We ran DFT-r2SCAN on α-potassium aluminum hydride and found that its electronic part of the relative permittivity (ε<sub>el</sub>) is 2.59, its ionic dielectric constant ε<sub>ion</sub> is 4.96, its optical refractive index is 1.61, its birefringence Δn is 0.011, its normal-incidence reflectivity from ε<sub>∞</sub> is 0.054 and its α<sub>el</sub> is 7.52 Å³ per formula unit.

When Ag<sub>3</sub>(PF<sub>6</sub>)F<sub>2</sub> in C222 is calculated with DFT-HSE06, the electronic part of the relative permittivity (ε<sub>el</sub>) is 2.32, the optical refractive index is 1.52, the birefringence Δn is 0.035, the normal-incidence reflectivity from ε<sub>∞</sub> is 0.043 and the α<sub>el</sub> is 13.1 Å³ per formula unit.

We ran DFT-r2SCAN on BaAu<sub>2</sub>F<sub>12</sub> in P-43m (remark: has imaginary modes) and found that its electronic part of the relative permittivity (ε<sub>el</sub>) is 2.33, its optical refractive index is 1.53, its birefringence Δn is 0.000, its normal-incidence reflectivity from ε<sub>∞</sub> is 0.043, its α<sub>el</sub> is 19.9 Å³ per formula unit and its wavenumber of the highest-lying longitudinal polar phonon is 677 cm-1.

We ran DFT-HSE06 on InCrSe3 in Pnma and found that its electronic part of the relative permittivity (ε<sub>el</sub>) is 7.23, its optical refractive index is 2.69, its birefringence Δn is 0.291, its normal-incidence reflectivity from ε<sub>∞</sub> is 0.210 and its α<sub>el</sub> is 20.9 Å³ per formula unit.

We ran DFT-HSE06 on In(SeO4)F in C2/m and found that its electronic part of the relative permittivity (ε<sub>el</sub>) is 2.66, its optical refractive index is 1.63, its birefringence Δn is 0.059, its normal-incidence reflectivity from ε<sub>∞</sub> is 0.058 and its α<sub>el</sub> is 8.95 Å³ per formula unit.

We ran DFT-r2SCAN on Zn3BeS4 in R3m and found that its electronic part of the relative permittivity (ε<sub>el</sub>) is 5.30, its ionic dielectric constant ε<sub>ion</sub> is 3.06, its optical refractive index is 2.30, its birefringence Δn is 0.015, its normal-incidence reflectivity from ε<sub>∞</sub> is 0.156 and its α<sub>el</sub> is 20.6 Å³ per formula unit.

We ran DFT-HSE06 on monoclinic LaNiTeO6 in C2, monoclinic and found that its electronic part of the relative permittivity (ε<sub>el</sub>) is 4.24, its optical refractive index is 2.06, its birefringence Δn is 0.262, its normal-incidence reflectivity from ε<sub>∞</sub> is 0.120 and its α<sub>el</sub> is 14.7 Å³ per formula unit.

When CrNbVO6 in P42nm is calculated with DFT-HSE06, the electronic part of the relative permittivity (ε<sub>el</sub>) is 6.32, the optical refractive index is 2.51, the birefringence Δn is 0.088, the normal-incidence reflectivity from ε<sub>∞</sub> is 0.186 and the α<sub>el</sub> is 14.4 Å³ per formula unit.

We ran r2SCAN and r2SCAN+rVV10 on NbBr<sub>4</sub> (niobium tetrabromide) in C2/m and found that its electronic part of the relative permittivity (ε<sub>el</sub>) is 5.27, its ionic dielectric constant ε<sub>ion</sub> is 2.55, its optical refractive index is 2.30, its birefringence Δn is 0.532, its normal-incidence reflectivity from ε<sub>∞</sub> is 0.155 and its α<sub>el</sub> is 20.1 Å³ per formula unit.

We ran r2SCAN+U and HSE06 on monoclinic double perovskite Sr<sub>2</sub>NiTeO<sub>6</sub> and found that its electronic part of the relative permittivity (ε<sub>el</sub>) is 3.79, its ionic dielectric constant ε<sub>ion</sub> is 10.2, its optical refractive index is 1.95, its birefringence Δn is 0.013, its normal-incidence reflectivity from ε<sub>∞</sub> is 0.103 and its α<sub>el</sub> is 14.3 Å³ per formula unit.

When Li<sub>13</sub>P<sub>4</sub>N<sub>10</sub>Cl<sub>3</sub> in Fm-3m is calculated with DFT-HSE06, the electronic part of the relative permittivity (ε<sub>el</sub>) is 3.32, the optical refractive index is 1.82, the birefringence Δn is 0.000, the normal-incidence reflectivity from ε<sub>∞</sub> is 0.085 and the α<sub>el</sub> is 34.6 Å³ per formula unit.

We ran DFT-r2SCAN on CaCl2-type platinum dioxide and found that its electronic part of the relative permittivity (ε<sub>el</sub>) is 13.7, its ionic dielectric constant ε<sub>ion</sub> is 1.35, its optical refractive index is 3.70, its birefringence Δn is 0.121, its normal-incidence reflectivity from ε<sub>∞</sub> is 0.330 and its α<sub>el</sub> is 6.21 Å³ per formula unit.

We ran DFT-HSE06 on InCrO<sub>3</sub> in Pnma and found that its electronic part of the relative permittivity (ε<sub>el</sub>) is 4.93, its optical refractive index is 2.22, its birefringence Δn is 0.029, its normal-incidence reflectivity from ε<sub>∞</sub> is 0.144 and its α<sub>el</sub> is 7.12 Å³ per formula unit.

We ran DFT-HSE06 on Ca5MgSe6 in C2/m and found that its electronic part of the relative permittivity (ε<sub>el</sub>) is 5.15, its optical refractive index is 2.27, its birefringence Δn is 0.001, its normal-incidence reflectivity from ε<sub>∞</sub> is 0.151 and its α<sub>el</sub> is 41.4 Å³ per formula unit.

When RbBa<sub>4</sub>Sb<sub>3</sub>O in I4/mcm is calculated with r2SCAN and r2SCAN+rVV10, the electronic part of the relative permittivity (ε<sub>el</sub>) is 6.93, the ionic dielectric constant ε<sub>ion</sub> is 7.67, the optical refractive index is 2.63, the birefringence Δn is 0.037, the normal-incidence reflectivity from ε<sub>∞</sub> is 0.202 and the α<sub>el</sub> is 52.3 Å³ per formula unit.

When SrCa<sub>2</sub>F<sub>6</sub> in I4/mmm is calculated with DFT-r2SCAN, the electronic part of the relative permittivity (ε<sub>el</sub>) is 2.18, the ionic dielectric constant ε<sub>ion</sub> is 5.05, the optical refractive index is 1.48, the birefringence Δn is 0.002, the normal-incidence reflectivity from ε<sub>∞</sub> is 0.037 and the α<sub>el</sub> is 8.70 Å³ per formula unit.

We ran r2SCAN and r2SCAN+rVV10 on Cd<sub>4</sub>Te<sub>2</sub>SeS in I-42m and found that its electronic part of the relative permittivity (ε<sub>el</sub>) is 6.89, its ionic dielectric constant ε<sub>ion</sub> is 3.40, its optical refractive index is 2.63, its birefringence Δn is 0.006, its normal-incidence reflectivity from ε<sub>∞</sub> is 0.201 and its α<sub>el</sub> is 38.5 Å³ per formula unit.

We ran DFT-HSE06 on K<sub>3</sub>BiS<sub>3</sub> in P2<sub>1</sub>3 and found that its electronic part of the relative permittivity (ε<sub>el</sub>) is 3.95, its optical refractive index is 1.99, its birefringence Δn is 0.000, its normal-incidence reflectivity from ε<sub>∞</sub> is 0.109 and its α<sub>el</sub> is 24.3 Å³ per formula unit.

When BaLaCuO<sub>3</sub> in Cmcm is calculated with DFT-HSE06, the electronic part of the relative permittivity (ε<sub>el</sub>) is 3.91, the optical refractive index is 1.98, the birefringence Δn is 0.110, the normal-incidence reflectivity from ε<sub>∞</sub> is 0.108 and the α<sub>el</sub> is 13.4 Å³ per formula unit.

When TlAl(SO<sub>4</sub>)<sub>2</sub> (thallium aluminum sulfate) in P-3m1 is calculated with DFT-HSE06, the electronic part of the relative permittivity (ε<sub>el</sub>) is 2.52, the optical refractive index is 1.59, the birefringence Δn is 0.005, the normal-incidence reflectivity from ε<sub>∞</sub> is 0.051 and the α<sub>el</sub> is 13.9 Å³ per formula unit.

When LiRhF<sub>6</sub> in R-3 is calculated with r2SCAN and HSE06, the electronic part of the relative permittivity (ε<sub>el</sub>) is 2.78, the ionic dielectric constant ε<sub>ion</sub> is 3.32, the optical refractive index is 1.67, the birefringence Δn is 0.004, the normal-incidence reflectivity from ε<sub>∞</sub> is 0.063 and the α<sub>el</sub> is 8.53 Å³ per formula unit.

When Sr2FeRuO6 in C2/m is calculated with DFT-HSE06, the electronic part of the relative permittivity (ε<sub>el</sub>) is 6.28, the optical refractive index is 2.51, the birefringence Δn is 0.008, the normal-incidence reflectivity from ε<sub>∞</sub> is 0.185 and the α<sub>el</sub> is 18.4 Å³ per formula unit.

When Sn<sub>2</sub>Se<sub>3</sub>S in P-1 is calculated with r2SCAN and r2SCAN+rVV10, the electronic part of the relative permittivity (ε<sub>el</sub>) is 7.73, the ionic dielectric constant ε<sub>ion</sub> is 6.73, the optical refractive index is 2.78, the birefringence Δn is 0.588, the normal-incidence reflectivity from ε<sub>∞</sub> is 0.222 and the α<sub>el</sub> is 25.7 Å³ per formula unit.

We ran DFT-HSE06 on Ba<sub>2</sub>Sr(AsO<sub>4</sub>)<sub>2</sub> in R-3m and found that its electronic part of the relative permittivity (ε<sub>el</sub>) is 3.14, its optical refractive index is 1.77, its birefringence Δn is 0.027, its normal-incidence reflectivity from ε<sub>∞</sub> is 0.078 and its α<sub>el</sub> is 19.8 Å³ per formula unit.